Calculated properties

r2SCAN meta-GGA gives FePbBa2O6 (P4mm, #99) a total magnetic moment per atom of 0.00 μB/atom.
r2SCAN meta-GGA gives Zn2Ca7N10 (I4/mmm, #139) a total magnetic moment per atom of 0.10 μB/atom.
r2SCAN meta-GGA predicts that ScCuPr2O6 (P21/c, #14) (remark: 4f moments left out) has a total magnetic moment per atom of 0.00 μB/atom.
r2SCAN+D4 gives BF3 (P3121, #152) a total magnetic moment per atom of 0.00 μB/atom.
DFT (PBE) gives FeCoO3 (R-3, #148) a total magnetic moment per atom of 0.00 μB/atom.
HSE06 hybrid DFT gives Li2K2GeS4 (C222, #21) a total magnetic moment per atom of 0.00 μB/atom.
r2SCAN+U predicts that PbMnF6 (Fm-3m) has a total magnetic moment per atom of 0.00 μB/atom.
r2SCAN+rVV10 gives CsPbSb (P63mc) a total magnetic moment per atom of 0.00 μB/atom.
DFT (PBE) predicts that Au5Ho2 (P21/m, #11) (remark: 4f moments left out) has a total magnetic moment per atom of 0.00 μB/atom.
DFT (PBE) gives Sr8Cu3In4N5 (Immm) a total magnetic moment per atom of 0.00 μB/atom.
r2SCAN+U gives beta-VO(SO4) (Pnma) a total magnetic moment per atom of 0.00 μB/atom.
r2SCAN meta-GGA gives MnAgLiTe2 (P-42m, #111) a total magnetic moment per atom of 0.00 μB/atom.
DFT (PBE) gives Au3La (P63/mmc, #194) a total magnetic moment per atom of 0.00 μB/atom.
r2SCAN+rVV10 gives Hg2NaKCl6 (Pmc21, #26) a total magnetic moment per atom of 0.00 μB/atom.
r2SCAN+rVV10 gives Al2CuLiSe4 (Pc, #7) a total magnetic moment per atom of 0.00 μB/atom.
DFT (PBE) gives Sn2Pt13Ir2Hf3 (P4mm, #99) a total magnetic moment per atom of 0.00 μB/atom.